Computed values

| Crystal | Space group | System | Theory | Remark | ω_max(Γ) [cm⁻¹] |
|---|---|---|---|---|---|
| CCl3F3Si | C2/m | at 2 GPa | HSE06+D3 | without LO-TO splitting | 1231 |
| AuNi2InSb | P3m1 | - | PBEsol | without LO-TO splitting | 240 |
| Ag2AlO4 | I41/a | - | MACE-MPA-0 (machine-learned potential) | without LO-TO splitting | 592 |
| RbHg2ScTe4 | I222 | - | PET-OMAD-S+D3(BJ) (machine-learned potential) | without LO-TO splitting | 252 |
| Hf2Ir2Zn | P4/mbm | - | PET-OMat-S (machine-learned potential) | without LO-TO splitting | 176 |
| Y2TeO6 | I-42m | - | MACE-MPA-0 (machine-learned potential) | without LO-TO splitting | 805 |
| Fe5Mn6Ge | Immm | - | PET-OMat-S (machine-learned potential) | without LO-TO splitting | 274 |
| La2Pt3ZnSn4 | P-4m2 | - | SevenNet-l3i5 (machine-learned potential) | without LO-TO splitting | 189 |
| BaCdPt | P4/nmm | - | PET-MAD-S 1.6 (machine-learned potential) | without LO-TO splitting | 134 |
| AgIn4AlSe8 | P-42m | - | PBEsol | without LO-TO splitting | 355 |
| Sr2WO4 | I4/mmm | - | MACE-MPA-0 (machine-learned potential) | without LO-TO splitting | 575 |
| Na2PbZn2S4 | C2/m | - | SevenNet-l3i5 (machine-learned potential) | without LO-TO splitting | 308 |